First-principles data

| crystal | system | functional | remark | result |
|---|---|---|---|---|
| amorphous HfO₂ film surface with an areal OH density of 6.7/nm² | reaction O-H* + Hf(NMe2)4 → O-Hf(NMe2)3* + HNMe2 (Hf(NMe2)4 = tetrakis(dimethylamido)hafnium) at a full inhibitor layer of HCOOH (bound by HCOOH + OH* → CHO2* + H2O; 6.7 per nm²), less one molecule per cell,, A = 1.19 nm² per cell | ωB97M-V//r2SCAN+rVV10 | not checked against measurements; one patch of a glass that a learned potential made; other bonds change too; the inhibitors move aside, over an unknown barrier | reaction energy (from the separated reactants to the adsorbed products) -1.77 eV; reaction energy (from the separated reactants to the separated products) -1.19 eV |
| pristine W(110) | HfCl4 adsorbed on a full inhibitor layer of phenylphosphonic acid (bound by PhPO3H2 → PC6H6O3* + ½ H2; 2.0 per nm²), less one molecule per cell,, A = 1.48 nm², P = 10 Pa | transition-state theory on rev-vdW-DF2//r2SCAN+rVV10 | not checked against measurements; with estimated vibrations | log10 of the equilibrium fractional coverage by the intact molecule, ignoring reactions (250 °C) 0.0 |
| a-Si₃N₄ surface bearing 4.3 NH₂ groups and 4.3 NH groups per nm² | tricarbonyl(1,3-cyclohexadiene)ruthenium adsorbed on a full inhibitor layer of acetic acid (bound by AcOH + NH2* → C2H3O2* + NH3; 4.3 per nm²), A = 1.16 nm² per cell | optB88-vdW//r2SCAN+rVV10 | not checked against measurements; one patch of a glass that a learned potential made; the slab has a lower form | molecular adsorption energy (negative if bound) -0.95 eV |
| m-ZrO₂(1̄11) hydroxylated with 4.5 bridging OH nm⁻² | reaction O-H* + Ru(acac)3 → O-Ru(acac)2* + Hacac (Ru(acac)3 = tris(acetylacetonato)ruthenium), A = 1.33 nm² per cell | HSE06-D3(BJ)//r2SCAN+rVV10 | r2SCAN+rVV10 missed its lab check on barriers; a lower, reacted state exists; crowded by its periodic images | activation barrier (from the adsorbed state) 0.91 eV |
| amorphous Ta₂O₅ with 4.7 OH per nm² plus the O-MoOF₃* groups left by O-H* + MoOF₄ → O-MoOF₃* + HF | reaction MoOF3* + H2 → MoHOF2* + HF, A = 1.27 nm² per cell | rev-vdW-DF2//r2SCAN+rVV10 | not checked against measurements; an unconfirmed saddle; one patch of a glass that a learned potential made; the precursor's own reaction is doubtful; the slab has a lower form | activation barrier (from the adsorbed state) 1.25 eV; transition-state energy (relative to the separated reactants) 1.19 eV |
| pristine Ru(0001) | reaction [C4H11O3Si]H* + Hf(NMe2)4 → [C4H11O3Si]Hf(NMe2)3* + HNMe2 (Hf(NMe2)4 = tetrakis(dimethylamido)hafnium) at a full inhibitor layer of butyltrihydroxysilane (bound by Si(nBu)(OH)3 → SiC4H11O3* + ½ H2; 5.1 per nm²), A = 1.57 nm², P = 10 Pa | transition-state theory on r2SCAN+rVV10 | not checked against measurements; a product has no bond to the surface, and might desorb; an unconfirmed saddle; with estimated vibrations | log10 of the reverse rate constant in s⁻¹ (250 °C) 6.5 |
| (101) face of α-cristobalite (SiO₂) bearing 4.9 OCH₃ groups per square nanometer | reaction OMe* + RuO4 → RuO4(OMe)* (bound by one of its O in the place of that OMe), A = 1.63 nm² per cell | r2SCAN+rVV10 | - | Ru-O distance at the transition state (a bond that the reaction forms) 2.01 Å; O-Si distance at the transition state (a bond that the reaction forms) 1.70 Å; O-Si distance at the transition state (a bond that the reaction breaks) 2.08 Å; lower bound on the transition state's imaginary frequency 64 cm-1 |
| bare (100) face of TiN | reaction MoO2Cl2 → MoO2Cl2* (between the inhibitors) at a full inhibitor layer of p-toluidine (bound by toluidine → C7H8N* + ½ H2; 5.6 per nm²), less one molecule per cell,, A = 1.78 nm² per cell | r2SCAN+rVV10 | not checked against measurements | reaction energy (from the separated reactants to the adsorbed products) -2.84 eV |
| pristine Cu(111) | reaction C4H9S* + H2 → Et2S + H* at a full inhibitor layer of diethyl sulfide (bound by Et2S → C4H9S* + ½ H2; 2.7 per nm²), A = 1.48 nm² per cell | RPBE//r2SCAN+rVV10 | r2SCAN+rVV10 missed its lab check on layers' densities and losses | transition-state energy (relative to the separated reactants) 0.92 eV; largest barrier from a minimum on the path itself 0.70 eV; reaction energy (from the separated reactants to the adsorbed products) -0.79 eV |
| amorphous MoO₃ slab with a surface OH density of 4.1 per nm², modeling the native oxide on molybdenum | reaction O-H* + RuCp2 → O-Ru(C5H5)* + CpH (RuCp2 = bis(cyclopentadienyl)ruthenium), A = 1.46 nm², P = 10 Pa | transition-state theory on r2SCAN+rVV10 | this method missed its lab check on sticking probabilities; a structure isn't fully relaxed; an electron probably moves on adsorption; an upper limit; from a constrained structure, not a true saddle; its electronic state is in doubt; one patch of a glass that a learned potential made; the adsorbed molecule is an ion; with estimated vibrations | log10 of the prefactor of the reaction from the adsorbed state in s⁻¹ (250 °C) 11.7; log10 of the rate constant of the reaction from the adsorbed state in s⁻¹ (250 °C) -9.4 |
| Si₀.₅Ge₀.₅(100)-(2×1) with the dangling bond of each dimer atom saturated by one H | reaction Ge-H* + Ru(tmm)(CO)3 → Ge-Ru(CO)3(tmm·H)* (Ru(tmm)(CO)3 = tricarbonyl(trimethylenemethane)ruthenium), A = 1.22 nm², P = 10 Pa | transition-state theory on rev-vdW-DF2//r2SCAN+rVV10 | this method missed its lab check on sticking probabilities; a higher saddle may lie on the way; an unconfirmed saddle; from a constrained structure, not a true saddle; one random arrangement of the alloy | Arrhenius activation energy of the reaction from the adsorbed state (250 °C) 1.34 eV; log10 of the rate constant of the reaction from the adsorbed state in s⁻¹ (250 °C) 0.4; log10 of the reverse rate constant in s⁻¹ (250 °C) -3.8; log10 of the reaction probability per collision (250 °C) -13.7 |
| AlN(0001), with NH2 on three in four of the top Al atoms and NH3 on the rest, carrying the product of RuCpEt(CO)2 → Ru(C5H5)Et(CO)* + CO | reaction Ru(C5H5)Et(CO)* + H2 → Ru(C5H5)Et(CO)(H2) (which leaves the surface, with the co-reactant's H-H bond parted), 1.00 nm² cell | r2SCAN+rVV10 | the polar slab has an unscreened field; the precursor's own reaction is doubtful | Ru-H distance at the transition state (a bond that the reaction forms) 2.36 Å; Ru-N distance at the transition state (a bond that the reaction breaks) 3.57 Å; lower bound on the transition state's imaginary frequency 116 cm-1 |
| wurtzite ZnO(0001) surface hydroxylated with 5.6 OH/nm² at bridging sites | reaction O-H* + Ru(EtCp)2 → O-Ru(EtCp)* + EtCpH (Ru(EtCp)2 = bis(ethylcyclopentadienyl)ruthenium) at a full inhibitor layer of (dimethylamino)trimethylsilane (bound by SiMe3(NMe2) + H* → SiC3H9* + C2H7N; 2.8 per nm²), less one molecule per cell,, A = 1.44 nm², P = 10 Pa | transition-state theory on optB88-vdW//r2SCAN+rVV10 | not checked against measurements; an unconfirmed saddle; the polar slab has an unscreened field; with estimated vibrations | Arrhenius activation energy of the reaction from the adsorbed state (250 °C) 2.22 eV; log10 of the rate constant of the reaction from the adsorbed state in s⁻¹ (250 °C) -8.5; log10 of the reverse rate constant in s⁻¹ (250 °C) 9.1; log10 of the reaction probability per collision (250 °C) -16.1 |
| amorphous Al₂O₃ film surface with an areal OH density of 7.2/nm² | reaction O-[C6H12BO2]* + MoO2Cl2 → O-MoOCl2(O[C6H12BO2])* at a full inhibitor layer of pinacolborane (bound by HBpin + H* → BC6H12O2* + H2; 2.7 per nm²), less one molecule per cell,, A = 1.11 nm², P = 10 Pa | transition-state theory on optB88-vdW//r2SCAN+rVV10 | not checked against measurements; one patch of a glass that a learned potential made; the product can fall back, so it assumes a further step that takes 1 s; the slab has a lower form; with estimated vibrations | log10 of the net rate per site in s⁻¹, ignoring competing reactions (250 °C) -11.3; log10 of the net rate per site in s⁻¹, ignoring competing reactions (400 °C) -11.9; log10 of the net rate per site in s⁻¹, ignoring competing reactions (550 °C) -12.4 |
| H–Si(110) (every top-layer Si singly H-terminated) | Mo(CO)6 adsorbed, A = 1.25 nm² per cell | rev-vdW-DF2//r2SCAN+rVV10 | not checked against measurements | molecular adsorption energy (negative if bound) -0.30 eV |
| bare cubic TaN(100), distorted | reaction Ru(dmbd)(CO)3 → RuC9H10O3* (in which its C bonds to the surface's N; Ru(dmbd)(CO)3 = tricarbonyl(2,3-dimethylbutadiene)ruthenium), A = 1.54 nm² per cell | r2SCAN+rVV10 | a structure isn't fully relaxed; the ideal slab's distortion is peculiar to this cell | C-N distance at the transition state (a bond that the reaction forms) 1.87 Å; lower bound on the transition state's imaginary frequency 376 cm-1 |
| amorphous WO3 with 4.1 OH per nm² (a model of tungsten's native oxide), carrying the product of O-H* + Mo(NMe2)4 → O-Mo(NMe2)3* + HNMe2 | reaction Mo(NMe2)3* + H2 → MoH(NMe2)2* + HNMe2, A = 1.46 nm² per cell | r2SCAN+rVV10 | one patch of a glass that a learned potential made; the precursor's own reaction is doubtful | Bader charge of the reacting Mo atom at the transition state 2.01 e; Bader charge of the reacting N atom at the transition state -1.18 e |